OsBiSe (osmium bismuth selenide) (P2₁/c), (010) surface, 16.0 Å film; SevenNet-l3i5 (machine-learned potential); surface energy: 0.7 J/m2
Zr₃PdAl₃Ge₂ (zirconium palladium aluminum germanide) (P31m), Si substituting for Ge (Si_Ge), 1 in 6; PBEsol; density of states within about 0.4 eV of the Fermi level: 0.641 states/eV per atom
Nb₂Pd₄InGa intermetallic (Pmmm); AM05; density of states within about 0.4 eV of the Fermi level: 0.665 states/eV per atom
V₂CrGaO₆ (vanadium chromium gallium oxide) (R3), Pb substituting for vanadium (Pb_V) (site 1 of 2), 1 in 8; BLYP; net spin moment of the cell: 1 μB; largest spin moment on one atom: 2.460 μB
SrCaMg₈Ge₆ (strontium calcium magnesium germanide) (I4/mmm); rev-vdW-DF2 (remark: doubtful: it includes the strain energy of another functional's geometry); energy of mixing from SrMg4Ge3 and CaMg4Ge3 in the P4/mmm structure: 1.060 meV/atom
Ti2VMo5 (I4/mmm), neutral V vacancy, 32-atom cell; PBEsol; density of states within about 0.4 eV of the Fermi level: 0.983 states/eV per atom
LiC6 (P6/mmm), (10-10) surface, 11.2 Å film; WC; work function: 5.5 eV
Br1 Co1 Se1 (Pmmn), sheet, 2 layers; LDA; work function: 5.9 eV
ZnIn₂VO₆ (zinc indium vanadium oxide) (P1), neutral In vacancy (Vac_In) (site 1 of 2), 30-atom cell; LDA; net spin moment of the cell: 0.000 μB; largest spin moment on one atom: 0.000 μB
aluminate sodalite Cd₄Al₆O₁₂S, neutral Al vacancy (V_Al), 46-atom cell; r²SCAN; net spin moment of the cell: 3 μB; largest spin moment on one atom: 0.600 μB
Cd3Zn2SeTe4 (Imm2), (010) surface, 8.8 Å film; r²SCAN; electron affinity: 3.8 eV
SnTe2 (P63mc), I substituting for Te (site 1 of 2), 1 in 16; r²SCAN; density of states within about 0.4 eV of the Fermi level: 0.356 states/eV per atom
ZrTi2TaGe2 (P4mm); TM; calculated band gap: 0.0 eV
Cd3 S3 Te2 Zn2(010) slab (Cm), 6.3 Å film; vdW-DF2; calculated smallest direct gap: 1.506 eV
Ge3 I5 La6 (P-1), Cl substituting for I (Cl_I) (site 2 of 3), 1 in 10; r²SCAN; density of states within about 0.4 eV of the Fermi level: 0.248 states/eV per atom
SrScAgSe3 (Cmcm); PET-OMat-S+D3(BJ) (machine-learned potential); shear modulus (Hill average): 26.03 GPa; Young's modulus (Hill average): 67.20 GPa; highest zone-centre vibration of the computed cell: 231.5 cm⁻¹; Poisson's ratio (Hill average): 0.291; longitudinal speed of sound in a polycrystal: 3.938 km/s; transverse speed of sound in a polycrystal: 2.138 km/s
zinc metagermanate ilmenite, W substituting for Zn (W_Zn), 1 in 8; r²SCAN (remark: doubtful: the moment doesn't fit the electron count, so bands are partly filled on this k-mesh); net spin moment of the cell: 2.963 μB; largest spin moment on one atom: 1.688 μB
Hf3RhCo2Al3 (P31m), neutral Al-on-Co antisite, 27-atom cell; r²SCAN; density of states within about 0.4 eV of the Fermi level: 0.517 states/eV per atom
C2 N4 Si1 (Pn-3m), Mo substituting for Si (Mo_Si), 1 in 8; r²SCAN; net spin moment of the cell: 2 μB
zinc-blende MgSe (F-43m), Mn substituting for Mg, 1 in 27; vdW-DF2; substitution energy: 1.9 eV
hafnium ditelluride (HfTe₂) (P-3m1), neutral Te vacancy (V_Te), under -2.4% of biaxial strain in the (0001) plane, 27-atom cell, Hf-rich; r2SCAN+rVV10 (remark: doubtful: it includes the strain energy of another functional's geometry); formation energy: 1.7 eV
AuAg2S2 (I4/mmm), (101) surface, 3.6 Å film; SCAN+rVV10; density of states within about 0.2 eV of the Fermi level: 0.275 states/eV per atom
arsenic triselenide (As₂Se₃) (C2/m), Pd substituting for As (Pd_As) (6-fold site), 1 in 12; r2SCAN+rVV10; substitution energy: -0.1 eV
K₃PdH₅ (potassium palladium hydride) (P4/mbm), neutral H vacancy (V_H) (1-fold site), 36-atom cell; LDA (remark: doubtful); calculated widest gap near the Fermi level: 1.037 eV